Simulation summary

HSE06 hybrid DFT run on iron monoboride (space group P6̄m2) finished: D(E) averaged from about 0.2 eV below to about 0.2 eV above E_F = 0.270 states/eV per atom, mean carrier speed at the Fermi energy = 5.741 10⁵ m/s